Computed values

When Mn7As10O18Cl8 in P-1 is calculated with r2SCAN+U+rVV10, the shear modulus G is 9 GPa and the Young's modulus E is 24 GPa.
We ran r2SCAN on Pr<sub>3</sub>DyO<sub>6</sub> in R-3 and found that its E<sub>f</sub> is -3.7 eV/atom.